Computed values

Crystal; Symmetry; System; Method; Remark; Result
aqueous cleavage of the Ge-O bond of GeH2(GeH3)-OH (a cluster model of germanium) by OH⁻; -; 3 further explicit waters, etchant at 1 mol/L, associative path; ωB97M-V/SMD//B3LYP-D4; this method missed its lab check; "gas-phase electronic energy component of the Gibbs free energy of activation at 25 °C -66.5 kJ/mol; continuum solvation correction ΔΔG_solv to the free-energy barrier at 25 °C 49.1 kJ/mol; zero-point vibrational energy (ZPVE) contribution to the Gibbs energy of activation at 25 °C 3.0 kJ/mol; thermal enthalpy term ΔH‡_therm of the Gibbs energy of activation at 25 °C -2.1 kJ/mol; entropy term (-TΔS) of the free energy barrier at 25 °C 57.6 kJ/mol"
[NiBr2(H2O)4](aq); -; octahedral, triplet; B3LYP-D4/C-PCM with no outer waters; -; highest vibrational wavenumber in the harmonic approximation 3806 cm-1
amorphous In-Ga-Zn oxide (In:Ga:Zn = 1:2:1); -; "O atom (bonded to 1 In, 1 Ga and 1 Zn; 3.72 Å from the defect) at an O vacancy holding one H (charge +1; as H on metal; the missing O was bonded to 1 In and 2 Ga; nearest metals Ga at 1.6 Å, Ga at 2.8 Å, In at 2.8 Å, In at 2.9 Å and Zn at 3.2 Å)"; LAK on r²SCAN geometries; "such values missed their lab check; a learned potential made the glass"; ¹⁷O quadrupole coupling C_Q (eQV_zz/h) 4.44 MHz
silicon vacancy close to the Si(001)/Al2O3 interface; -; 8.6 Å into the Si from interface 2, the lower (001) face of Si against Al2O3, at a site bonded to 4 Si; HISS; "one site in one model; a nearby site is lower; a lower state of another sort isn't counted; not converged with the cell's size; the same calculation in HSE06 missed its lab check"; effective correlation energy U (negative for negative-U behavior), charge state -2 0.61 eV
2H-MoS2 (P63/mmc) with F on 1% of the S sites (3.7×10²⁰ cm⁻³); -; bulk layered crystal, periodic array of neutral dopants, at the undoped r2SCAN+rVV10 lattice, site symmetry m, no spin-orbit coupling; r²SCAN on r²SCAN+rVV10 geometries; "not checked against measurements; another form is close in energy, and other methods may prefer it"; "change in VBM energy due to doping, with the host atom cores as reference -0.005 eV; valence-band-edge spectral weight after doping 98 %; F-projected weight of the valence-band edge 0.1 %; VBM exchange splitting ΔEex (minority − majority) 0.008 eV; CBM shift upon doping, with host-core alignment -0.009 eV; unfolded spectral weight of the conduction band minimum 89 %"
the reaction Mo(CH2CHCH2)Cp(CO)2* + O* → Mo(CH2CHCH2)(CO)2* + cyclo[CH(O)CHCHCHCH]* on Mo(321); -; -; harmonic transition-state theory on r²SCAN+rVV10//rev-vdW-DF2; "the same calculation in rev-vdW-DF2 missed its lab check on barriers; the barrier may be far too high, as the path may not begin at the reactant's lowest pose; only an estimate, as no saddle converged"; log10 of the reverse rate coefficient in s⁻¹ per surface site at 300 °C, for unit coverages of the reacting species -7.0
one H2 molecule on free-standing pristine monolayer 1H-WS2; -; dissociated and chemisorbed; r²SCAN+rVV10; "bonds of the sheet break open; one such state, which may not be the lowest"; total spin magnetic moment 0.00 μ_B
Ge(111) whose top-layer Ge atoms each carry one H; -; etch step (*Ge)GeI3 + I(g) → *Ge• + GeI4(g) (I• breaking the last Ge-Ge back bond), 1.25 nm² cell; RPBE//r²SCAN+rVV10; "not checked against measurements; its electronic state is in doubt; other bonds change too; without the halogen atom's spin-orbit coupling"; "reaction energy at infinite separation of both reactants and products -1.14 eV; ΔE_rxn (separated reactants → adsorbed products, before desorption) -0.87 eV"
amorphous Ga-Zn-O with Ga:Zn = 1:2; -; "O atom (bonded to 4 Zn; 3.16 Å from the defect) at an O vacancy holding two H (charge +2; as one H on metal and a hydroxyl; the missing O was bonded to 4 Zn; nearest metals Zn at 1.8 Å, Zn at 1.9 Å, Zn at 2.1 Å, Zn at 2.4 Å and Zn at 3.4 Å)"; r²SCAN; "such values missed their lab check; a learned potential made the glass; the sign means little, as η is near 1"; "¹⁷O quadrupole coupling C_Q (eQV_zz/h) 2.21 MHz; quadrupole asymmetry parameter η 0.94"
amorphous In2O3; -; "In atom (bonded to 4 O; 3.39 Å from the defect) at an O vacancy holding two H (charge +2; as one H on metal and a hydroxyl; the missing O was bonded to 4 In; nearest metals In at 2.1 Å, In at 2.1 Å, In at 2.4 Å, In at 2.6 Å and In at 3.5 Å)"; HSE06 on r²SCAN geometries; "such values missed their lab check, which had only other elements; a learned potential made the glass; the sign means little, as η is near 1"; indium-115 quadrupolar coupling C_Q 297 MHz
N1 Ta1; P-62m; decohesion between adjacent (0001) planes, ε-phase structure; r²SCAN; "this method missed its lab check; r2SCAN probably overstates the clean faces' magnetism; leaves out plastic flow and lattice trapping"; K_Ic (Griffith) 1.98 MPa m^0.5
amorphous In-Zn oxide (In:Zn = 5:1); -; "O atom (neighbours Zn at 1.97 Å (which has 4 O), In at 2.10 Å (5 O), Zn at 2.10 Å (4 O), In at 2.33 Å (6 O); 1.61 Å from the defect) at an O vacancy (charge +2; the missing O was bonded to 1 In and 2 Zn; nearest metals Zn at 2.0 Å, Zn at 2.1 Å, In at 2.3 Å, Zn at 3.2 Å and In at 3.6 Å)"; r²SCAN; "such values missed their lab check; a learned potential made the glass; the sign means little, as η is near 1"; "¹⁷O quadrupole coupling C_Q (eQV_zz/h) -2.51 MHz; quadrupole asymmetry parameter η 0.98"
alpha-cristobalite SiO2 (101) surface carrying 4.9 × 10¹⁴ single silanols/cm²; -; "band of the C-C stretch of CH bonded to two C and Ru (the lower in wavenumber of 2 such; one mode per cell) at the reacting site before the step O-Ru(C5H5)* + H2O + H2O → O-Ru(OH)* + CpH + H2O (earlier: RuCp2 binds at O-H and loses Cp as CpH), 1.6 nm² cell"; rev-vdW-DF2; -; mean bond distance of the stretching bonds 1.441 Å
an adlayer of RhCp on Rh(100); -; 1.82 nm² cell; rev-vdW-DF2; -; "work function at a coverage of 0.6 per nm² 4.83 eV; mean net charge per adsorbate from Bader analysis, coverage 0.6 per nm² -0.16 e; work function at a coverage of 1.1 per nm² 4.45 eV; mean net charge per adsorbate from Bader analysis, coverage 1.1 per nm² 0.19 e; work function at a coverage of 1.7 per nm² 4.10 eV; mean net charge per adsorbate from Bader analysis, coverage 1.7 per nm² -0.08 e"
amorphous Ga-Zn-O with Ga:Zn = 1:1; -; O atom (neighbours Zn at 1.90 Å (which has 5 O), Zn at 1.94 Å (4 O), Zn at 1.95 Å (4 O)), defect-free, quenched sample 5; r²SCAN; "not checked against measurements; a learned potential made the glass"; O 1s BE shift (initial state only) vs. mean O BE of the defect-free film -0.51 eV
TaF5 adsorbed on Si-terminated TaSi2(10-12) precovered with 15.7 F per nm²; -; 1.53 nm² cell; rev-vdW-DF2; "the surface itself rearranges; the layer rearranges into a lower form than its reference; an adsorbed state may be short-lived; it may split as it lands; the layer has a lower arrangement that the search missed; the search may have missed a lower arrangement of the layer; may include a further rebuilding of the surface"; "minimum bond length from adsorbed-species tantalum to surface silicon 2.86 Å; minimum bond length from adsorbed-species fluorine to surface silicon 1.76 Å; largest Ta-F bond length inside the adsorbate 2.22 Å"